Relaxed structures from a DFT study of Ga on Hf's site near the interface of amorphous HfO2 on amorphous In3GaZn2O8

They can include metastable forms and reference structures, such as a clean host or a free molecule. Learned potentials proposed many of the starting structures, and made any amorphous part.

A periodic cell (Ga21Hf79In60O320Zn40, charge -1), relaxed in HSE06:
520
Lattice="11 11 0 -11 11 0 0 0 26.6804" pbc="T T T"
O 4.322 5.783 0.331
In 1.703 9.246 0.266
O 4.295 16.786 0.319
In 1.692 20.229 0.251
O -5.963 11.013 0.524
O 5.012 11.047 0.549
Ga 0.841 4.072 0.741
O -7.546 8.289 0.719
O 3.464 8.292 0.723
Ga 0.848 15.06 0.781
In -1.346 1.814 0.942
O -0.491 5.387 0.919
O -0.509 16.369 0.887
In -1.396 12.817 0.955
O 0.39 7.787 1.118
Zn -5.942 12.873 1.089
Zn 5.024 12.897 1.116
O 0.375 18.787 1.117
O -3.978 5.309 1.419
Zn -4.107 7.4 1.417
Zn 6.904 7.39 1.373
O 7.412 9.664 1.43
O -3.973 16.312 1.418
O -3.594 9.622 1.478
O -2.151 7.337 1.574
O -2.149 18.361 1.622
In -1.401 9.384 1.789
In -1.399 20.396 1.787
O 0.599 2.582 1.901
O 0.694 10.208 1.913
In -9.092 11.939 1.904
O 0.691 21.22 1.888
O 1.933 5.06 1.968
In -6.163 9.513 1.957
In 4.852 9.519 1.955
In 1.883 11.939 1.982
O 0.604 13.6 1.964
O 1.928 16.074 1.983
In 3.651 6.531 2.108
In 3.644 17.53 2.107
Zn -3.8 11.401 2.247
Zn 7.2 11.421 2.229
In -2.114 5.262 2.35
In -2.113 16.261 2.346
Ga 0.717 6.452 2.393
O -7.444 13.153 2.424
Zn -5.088 15.125 2.382
Zn 5.92 15.132 2.418
Ga 0.716 17.471 2.395
O -1.779 11.396 2.481
O 9.218 11.408 2.473
O 3.546 13.152 2.461
O -4.572 13.278 2.503
O 6.437 13.287 2.502
O 5.379 7.625 2.742
O -1.831 3.205 2.774
O -5.638 7.623 2.76
O -1.845 14.198 2.77
O -7.897 10.415 2.922
O 3.108 10.4 2.942
Zn 3.02 3.819 3.265
O 2.1 7.349 3.267
Zn 3.016 14.822 3.292
O 2.1 18.37 3.264
O 4.606 5.033 3.429
O 4.598 16.037 3.437
O -5.239 10.708 3.539
O 5.774 10.711 3.537
O -0.511 16.957 3.649
O -0.517 5.967 3.656
In 1.517 9.241 3.698
In 1.513 20.265 3.687
Zn -6.796 11.85 3.84
O -0.763 9.093 3.885
Zn 4.21 11.834 3.858
O -0.754 20.108 3.885
In -0.004 3.356 3.999
Zn -3.263 13.428 3.96
Zn 7.748 13.428 3.963
In -0.006 14.351 4.006
O -3.116 5.628 4.242
O -3.105 16.63 4.243
O 0.638 1.289 4.316
O 0.651 12.267 4.314
In -1.078 11.113 4.52
In 9.921 11.125 4.517
In 5.762 6.575 4.645
In -1.784 18.391 4.647
In -5.251 6.579 4.66
In -1.788 7.386 4.665
O 1.846 3.99 4.755
O 1.842 14.983 4.779
O -3.745 8.098 4.874
O 7.26 8.1 4.87
O -3.008 11.679 4.948
O 7.994 11.682 4.952
In -4.389 9.943 5.314
In 6.615 9.942 5.314
O -7.548 12.312 5.503
O 3.454 12.309 5.514
O -1.2 3.685 5.642
O -1.201 14.675 5.646
O 3.817 6.907 5.665
O -9.178 9.304 5.739
O 1.821 9.289 5.747
O -3.939 14.096 5.681
O 7.058 14.095 5.684
O 3.807 17.906 5.673
Ga -2.916 4.652 5.851
Ga -2.912 15.653 5.85
In 2.592 5.26 6.213
In 2.589 16.259 6.231
O -6.282 9.708 6.317
O 4.72 9.708 6.317
In -9.491 12.103 6.252
In 1.511 12.101 6.258
O -4.692 16.517 6.346
O -4.695 5.516 6.352
O -1.119 7.904 6.548
Ga -7.674 8.471 6.509
Ga 3.333 8.466 6.511
O -0.376 11.015 6.532
O 10.625 11.015 6.529
O -1.113 18.898 6.538
Ga -6.758 11.404 6.911
Ga 4.243 11.4 6.923
Zn -5.498 14.6 6.871
Zn 5.5 14.597 6.882
Zn 0.29 9.156 6.977
In -3.388 12.426 6.951
In 7.609 12.424 6.957
Zn 0.289 20.156 6.97
O -3.59 10.363 7.203
O 7.412 10.36 7.204
O -5.449 12.575 7.397
O 5.551 12.574 7.405
O 3.828 4.263 7.49
O -2.2 5.294 7.457
O 1.014 5.499 7.482
O 3.828 15.265 7.504
O -2.198 16.293 7.457
O 1.007 16.497 7.493
In -0.432 3.96 7.662
In -0.437 14.956 7.669
O 0.839 2.235 7.917
Ga -1.862 7.027 7.94
O -8.278 11.276 7.912
O 2.719 11.272 7.918
O 0.835 13.231 7.923
Ga -1.855 18.026 7.936
O -1.93 2.302 8.068
O -1.935 13.301 8.073
Zn -4.646 6.05 8.172
O 2.808 8.102 8.244
Zn -4.636 17.05 8.166
O 2.802 19.105 8.242
In -0.712 11.569 8.574
In 10.294 11.568 8.568
O -3.471 7.547 8.739
O 7.536 7.545 8.737
O -4.671 15.082 8.809
O 6.326 15.08 8.815
O 0.462 9.755 8.863
O 0.463 20.751 8.86
Zn 1.469 6.712 8.975
Zn 1.465 17.713 8.981
In 7.022 9.649 9.087
In -3.978 9.653 9.086
O -0.598 7.009 9.284
O -0.599 18.008 9.289
Zn -5.584 12.322 9.412
Zn 5.418 12.322 9.423
Zn -8.876 12.922 9.357
Zn 2.121 12.919 9.362
In 4.3 4.465 9.536
In -8.396 9.776 9.527
In 2.6 9.773 9.53
O -5.986 10.391 9.574
O 5.011 10.389 9.573
In 4.296 15.462 9.552
In -2.982 3.356 9.745
O -1.976 10.039 9.736
O 9.026 10.034 9.735
O -3.718 12.261 9.735
O 7.287 12.255 9.726
O -0.967 4.225 9.787
O -5.741 6.416 9.83
O 5.264 6.415 9.827
In -2.988 14.356 9.757
O -0.976 15.226 9.795
O -7.021 13.456 9.885
O 3.974 13.451 9.888
O 2.656 5.649 10.247
Ga -0.509 8.793 10.258
O 2.649 16.651 10.251
Ga -0.508 19.791 10.259
O -0.58 1.188 10.52
O -0.589 12.193 10.526
O 1.313 8.028 10.706
O -8.692 11.439 10.739
O 2.303 11.437 10.746
O 1.314 19.03 10.714
Ga -1.202 5.896 10.774
Ga -1.209 16.894 10.783
In -4.001 7.048 10.984
In 6.997 7.042 10.989
In 3.774 7.17 11.137
In 3.766 18.174 11.139
O 1.646 2.959 11.18
O -2.992 5.264 11.158
O -4.359 9.066 11.158
O 6.63 9.057 11.153
In 8.517 11.577 11.248
O 1.639 13.96 11.186
O -2.999 16.258 11.176
O -1.84 7.657 11.321
In -2.491 11.578 11.257
O -1.844 18.655 11.325
O -7.429 9.143 11.531
O 3.564 9.137 11.53
Ga -5.84 10.127 11.54
Ga 5.154 10.124 11.537
In -0.391 3.02 11.579
In -0.399 14.023 11.589
O -2.487 2.702 11.764
O -2.494 13.703 11.782
Zn -10.246 11.376 11.853
Zn 0.746 11.384 11.857
In -7.441 12.918 11.92
In 3.55 12.917 11.925
O 4.041 4.063 12.119
In 2.03 4.776 12.107
O -0.204 9.684 12.082
O 4.036 15.067 12.103
In 2.02 15.779 12.113
O -0.209 20.68 12.088
O -0.128 5.226 12.162
O -5.58 11.883 12.222
O 5.414 11.882 12.212
O -0.141 16.222 12.176
O -5.595 6.749 12.54
O 5.401 6.743 12.548
In 1.321 8.322 12.778
In 1.307 19.311 12.789
Zn -2.946 4.211 12.902
Zn -2.953 15.205 12.929
O -2.94 10.698 13.035
O 8.048 10.691 13.017
In -1.882 8.795 13.08
In -1.889 19.791 13.083
O -0.168 1.518 13.158
O 2.596 6.594 13.161
O -0.17 12.523 13.168
O 2.602 17.594 13.156
Ga 4.969 5.093 13.285
Ga 4.972 16.096 13.264
O -8.377 12.014 13.561
O 2.618 12.023 13.575
O -5.79 9.862 13.674
O 5.2 9.862 13.663
O -4.611 15.103 13.821
O 6.395 15.1 13.784
O -0.302 7.491 13.851
O -0.312 18.478 13.864
O 1.238 3.937 13.953
Zn -5.125 8.052 13.975
Zn 5.871 8.055 13.978
O 1.227 14.937 13.956
O -3.267 7.738 14.093
O 7.727 7.731 14.094
Hf -4.638 11.428 14.224
Hf 6.357 11.427 14.206
Zn -7.62 10.376 14.329
Zn 3.376 10.383 14.343
O -1.797 4.598 14.413
Hf -0.024 5.583 14.368
Hf -0.043 16.569 14.395
O -1.823 15.608 14.454
O -8.761 8.773 14.639
O 2.236 8.782 14.639
Hf 1.204 2.035 14.693
Zn 9.797 11.744 14.706
Zn -1.212 11.764 14.711
Hf 1.195 13.041 14.709
O 4.321 5.32 15.02
O 4.322 16.307 14.999
O -5.775 12.939 15.114
O 5.21 12.943 15.084
Hf 3.133 7.018 15.345
Hf 3.133 18.001 15.34
O -10.489 10.968 15.383
O 0.492 10.98 15.407
O -2.925 11.491 15.396
O 8.075 11.464 15.379
Zn -2.705 6.729 15.577
Zn -2.714 17.715 15.577
O -0.546 2.448 15.662
O -6.103 7.981 15.665
O 4.892 7.999 15.67
O -0.557 13.475 15.675
O 1.486 5.934 15.814
Hf -5.17 14.919 15.8
Hf 5.836 14.912 15.763
O 1.482 16.922 15.818
O -0.987 5.958 16.247
O -5.124 10.777 16.199
O 5.854 10.79 16.171
O -8.533 13.387 16.241
O -7.859 10.735 16.28
O 3.114 10.748 16.294
O 2.46 13.416 16.254
O -0.996 16.953 16.29
Hf -1.726 3.875 16.439
O -4.047 5.468 16.385
O -3.516 13.832 16.426
O 7.501 13.825 16.368
O -4.04 16.47 16.418
Hf -1.74 14.882 16.506
Hf -9.61 9.758 16.673
Hf 1.37 9.758 16.69
Hf -6.64 12.224 16.87
Hf 4.349 12.243 16.85
O 7.637 7.971 17.048
O -3.351 7.954 17.06
Hf -5.184 8.937 17.195
Hf 5.811 8.967 17.196
O 2.507 18.85 17.243
O 2.486 7.854 17.256
Hf -3.208 11.944 17.337
Hf 7.796 11.947 17.311
O -6.34 14.396 17.35
O 4.717 14.395 17.34
O -0.206 8.306 17.375
O -0.184 19.331 17.351
O 0.16 4.13 17.596
Hf 0.65 6.431 17.642
O 9.488 10.735 17.644
O -1.527 10.718 17.684
O 0.107 15.097 17.653
Hf 0.666 17.457 17.658
Hf 2.053 3.333 17.926
Hf 1.979 14.329 17.945
O -1.743 2.116 18.235
O -2.355 4.679 18.212
Hf -1.954 8.834 18.346
O 5.959 12.288 18.322
O -1.757 13.115 18.28
O -2.412 15.672 18.3
Hf -1.945 19.852 18.305
Hf -3.916 6.032 18.352
O -5.685 7.395 18.426
O 5.311 7.445 18.439
O -5.027 12.288 18.363
Hf -3.92 17.081 18.377
O -6.501 9.899 18.526
O 4.495 9.933 18.531
O -3.777 10.025 18.524
O 7.229 10.059 18.495
O -9.689 10.7 18.464
O 1.284 10.663 18.489
O 2.184 5.217 18.707
O -7.616 12.886 18.689
O 3.381 12.921 18.687
O 2.195 16.204 18.69
O 0.922 2.16 19.13
O 0.926 13.094 19.146
Hf -0.492 0.593 19.218
Hf -0.524 11.611 19.253
O 5.995 15.82 19.345
O -5.095 15.894 19.287
Hf -0.934 3.702 19.432
Hf -7.381 8.145 19.388
Hf 3.616 8.181 19.399
Hf 5.254 14.003 19.448
O -0.286 16.898 19.446
O -0.317 5.899 19.501
O -2.654 7.21 19.497
Hf -5.702 14.044 19.478
Hf -1.003 14.765 19.53
O -2.611 18.271 19.469
O 1.496 7.752 19.744
O 1.517 18.746 19.691
O -0.99 9.512 20.004
Hf -5.109 10.67 20.032
Hf 5.909 10.704 20.032
O -0.971 20.546 19.964
Hf -8.477 11.686 20.098
Hf 2.504 11.689 20.078
O 6.835 13.441 20.523
O -4.084 13.667 20.529
Hf 1.521 5.813 20.631
Hf 1.489 16.797 20.629
O -1.147 1.961 20.692
O -2.28 4.513 20.73
O 3.605 6.598 20.663
O -8.273 9.717 20.736
O 4.531 12.038 20.727
O -6.427 12.058 20.74
O -1.166 13.002 20.744
O 3.607 17.571 20.663
O 2.712 9.731 20.751
O -5.927 9.014 20.914
O 5.062 9.038 20.906
O -2.125 15.733 20.938
Ga -1.646 17.531 20.927
O 0.499 4.013 21.025
O -10.34 11.206 20.989
O 0.631 11.208 21.015
O 0.575 14.968 20.997
Hf -1.709 6.361 21.138
O -6.725 14.699 21.141
Hf 0.699 9.096 21.191
O 4.309 14.685 21.156
Hf 0.7 20.068 21.159
O 7.354 10.564 21.354
O -3.677 10.66 21.379
O -8.67 12.929 21.723
O 2.328 12.902 21.731
O 0.05 17.998 21.776
O 0.092 7.005 21.874
Hf 7.486 14.508 22
Hf 0.345 2.157 22.062
O -2.97 7.617 22.102
Hf 0.355 13.151 22.089
Hf -3.423 14.641 22.1
Hf 4.363 5.497 22.217
Hf 4.363 16.486 22.227
O -2.747 18.478 22.158
O -4.649 16.287 22.312
O -4.613 5.216 22.39
O 2.229 5.65 22.532
O 2.221 16.647 22.532
Hf -7.114 9.128 22.595
Hf 3.897 9.147 22.601
Hf 8.272 9.436 22.612
Hf -2.805 9.533 22.668
Hf 4.171 13.14 22.658
Hf -6.807 13.161 22.653
O 1.953 8.573 22.822
O -0.794 9.411 22.796
O 1.952 19.529 22.789
O -0.716 20.425 22.779
O -2.166 5.361 23.076
O -6.795 11.028 23.111
O 4.229 11.032 23.13
O -2.098 2.621 23.262
O -6.216 7.364 23.277
O 4.778 7.385 23.292
O -4.77 13.433 23.301
O 6.205 13.361 23.264
O -2.06 13.539 23.364
O -2.473 16.082 23.454
O 4.015 4.05 23.624
O 4.015 15.044 23.635
O 0.618 0.694 23.709
O 0.62 11.654 23.745
O 0.429 3.259 23.804
Hf -3.761 6.587 23.799
Hf 1.338 6.878 23.825
O 0.491 14.22 23.836
Hf -3.778 17.579 23.784
Hf 1.287 17.861 23.801
O 7.272 8.667 24.193
O 8.631 10.889 24.213
O -3.74 8.641 24.259
O -2.404 10.889 24.277
Hf -1.284 4.209 24.536
O -7.769 12.827 24.559
O 3.242 12.817 24.582
Hf -1.227 15.078 24.613
Hf -0.499 10.241 24.693
Hf -3.468 12.7 24.711
Hf 7.562 12.68 24.653
Hf -0.472 21.262 24.668
O -7.277 9.2 24.835
O -0.086 5.917 24.897
O 3.719 9.209 24.858
O -4.872 11.188 24.936
O -0.178 16.912 24.853
O -5.266 5.797 25.006
O 5.709 5.757 24.993
O 2.79 6.315 25.045
O 6.148 11.197 24.958
O 2.754 17.32 25.035
Hf 1.185 1.92 25.244
O 0.579 8.506 25.245
O 0.586 19.506 25.221
Hf -6.876 11.11 25.254
Hf 4.144 11.11 25.28
Hf 1.214 12.846 25.297
O -2.961 3.494 25.47
O -2.605 6.247 25.484
Hf 3.893 4.336 25.6
Hf -6.545 7.388 25.582
Hf 4.468 7.391 25.587
Hf 3.843 15.338 25.605
O -2.73 17.435 25.618
O -2.863 14.396 25.689
Hf 7.326 9.868 26.026
Hf -3.716 9.874 26.072
O -0.137 0.591 26.173
O -0.398 3.135 26.196
O -1.717 9.127 26.221
O -0.157 11.532 26.213
O -1.678 20.172 26.214
O 2.182 3.519 26.274
Zn -4.23 4.685 26.292
O -0.333 14.052 26.254
O 2.182 14.494 26.31
Zn -4.144 15.731 26.26
Hf -0.986 7.102 26.362
O -5.702 14.187 26.405
O 5.258 14.217 26.436
Hf -1.019 18.102 26.354
O -4.985 8.292 26.546
O 6.032 8.316 26.512
O -8.621 11.289 26.496
O 2.374 11.303 26.519
O 7.978 11.954 26.61
O -3.07 11.888 26.673
